DFT results

- CsSbS₂ (P2₁/c): r²SCAN+rVV10 bulk modulus B0 21 GPa
- In₃AsTeSe₂ (Cm): r²SCAN+rVV10 bulk modulus B0 32 GPa
- BiCr2SbO8 (Cmmm): r²SCAN+U bulk modulus B0 206 GPa
- BiPt2O4 (I41/a): r2SCAN bulk modulus B0 166 GPa